At the r²SCAN level, amorphous In-Ga-Zn oxide (In:Ga:Zn = 1:2:1) (remark: a learned potential made the glass) shows a mean first-shell coordination number of O of 3.37.
According to PBEsol, a single Ru adatom on Cu(111) with 0.25 ML Si substituted into the top layer (remark: not checked against measurements; functionals disagree on its spin; the added element's arrangement is assumed) has a lowest hopping diffusion barrier of 1.436 eV and an activation barrier for atomic exchange between the adatom and the surface layer of 1.068 eV.